Compound, Symmetry, Functional, Enthalpy of formation [eV per atom], experimental value
Lu4Al2O9, P21/c, r2SCAN, -3.7, -
A-La2O3, -, HSE06, -3.5, "formation enthalpy = -428.7 kcal/mol (hexagonal, 298.15 K)"
cubic MgMo2O4, "Fd-3m, No. 227", r2SCAN, -2.1, -
orthorhombic Rb2HfS3, "Pnma, No. 62", r2SCAN+rVV10, -1.7, -
mullite-type Al5O6(BO3), -, B3LYP, -3.3, -
tetragonal Hg6Tl, "P4/mmm, No. 123", r2SCAN, 0.0, -
tetragonal La2Hf2O5S2, "I4/mmm, No. 139", r2SCAN, -3.4, -
hexagonal Hf2Te, "P63/mmc, No. 194", r2SCAN, -0.5, -
orthorhombic Ge4Se3S, "Pmn21, No. 31", r2SCAN+rVV10, -0.2, -
orthorhombic TmBO3, "Ama2, No. 40", r2SCAN+rVV10, -3.4, -
CaZn2O3, Cmc21, r2SCAN, -2.1, -
tetragonal KAu3In4, "P4/mmm, No. 123", r2SCAN+rVV10, -0.3, -
Zr5Al3C, P63/mcm, r2SCAN, -0.6, -
BaMn2O4, P21/m, r2SCAN+U, -2.4, -
orthorhombic Hf4GaC2, "Cmcm, No. 63", r2SCAN, -0.8, -
Zr8Al, I4/mmm, r2SCAN, -0.1, -
GdFeO3-type YTiO3, -, r2SCAN, -3.5, -
tetragonal Mg2Au, "I4/mcm, No. 140", r2SCAN, -0.5, -
wurtz-stannite Cu2ZnSiS4, -, r2SCAN, -0.7, -
monoclinic Sn6Te5, "C2/m, No. 12", r2SCAN+rVV10, -0.1, -
monoclinic Pb5Zr3Ti2O15, "Cm, No. 8", r2SCAN, -2.6, -
rhombohedral Ba2Ca(BO3)2, "R-3m, No. 166", r2SCAN, -3.1, -
trigonal MnCo3Ge2, "P-3m1, No. 164", r2SCAN, -0.2, -
monoclinic MnFeGe2, "P21, No. 4", r2SCAN, 0.0, -